Calculated properties

TaNi₇ intermetallic in P-6m2, no. 187
functional: PBEsol
formation energy per atom: -0.15 eV/atom

Ta₂PdNi₃Al₂ intermetallic in P3m1, no. 156
functional: r2SCAN
formation energy per atom: -0.46 eV/atom